Simulation summary

germanium selenide (Pm, #6) by HSE06 -> calculated bandgap 0.5 eV; vs measured: GeSe (orthorhombic): band gap 1.2 eV (approximate value)
Be23 N22 Si5 (Pm, #6) by r2SCAN -> energy relative to the most stable decomposition products 40 meV atom⁻¹, cohesive energy of the solid 5.57 eV per atom
O5 Sn3 (Pmn21, #31) by r2SCAN+rVV10 -> total magnetic moment per atom 0.0 μB per atom
Mg3 O2 Se1 (I4/mmm, #139) by r2SCAN+rVV10 -> calculated minimum direct band gap 0.71 eV
YAuF6 (P4/mnc) by r2SCAN+rVV10 -> volume per atom 14 Å3/atom
Co3 Mn1 Sc2 (P63/mmc, #194), (10-12) slab by r2SCAN+rVV10 -> γ_surf 2.2 J/m²
Cu3 Pd1 Sb1 Se5 (P212121, #19), non-spin-polarized by r2SCAN+rVV10 -> E_f -0.3 eV per atom
Ca2 La4 N6 Ni3 (I4/mmm, #139) by PBEsol+DMFT at 600 K with a fixed double counting -> share of the density of states projected onto magnetic ions at the poorer gap edge in dynamical mean-field theory (0 if there is no gap or a wide band sets it) 0.00 %
lanthanum yttrium oxide (Ibca, #73) by r2SCAN -> total magnetic moment per atom 0.0 μB per atom
Li2FeCuAs2 (R3m) by r2SCAN -> bulk modulus 64 GPa
B4 Cd1 Hf3 (R-3m, #166) by r2SCAN -> total magnetic moment per atom 0.0 μB per atom
O5 Ti1 W1 (P-1, #2) by r2SCAN+rVV10 -> E_f -2.8 eV per atom
Mg1 Mn3 O4 (P-43m, #215) by HSE06 -> highest magnetic moment on any atom 4.02 μB, magnetization 0.00 T, energy change from FM to the most stable non-FM ordering -160 meV per magnetic atom
Fe1 Ir2 Mn3 (Imma, #74) by r2SCAN -> highest magnetic moment on any atom 3.59 μB, magnetization 0.00 T, spin polarization ratio at the Fermi energy (absolute value) 0.00 %, energy change from FM to the most stable non-FM ordering -249 meV per magnetic atom
Hf1 Lu2 Mg1 O6 (P21/c, #14) by r2SCANh -> volume per atom 11 Å3/atom
Al1 B1 N2 (P21/c, #14) by r2SCAN -> E_f -1.3 eV per atom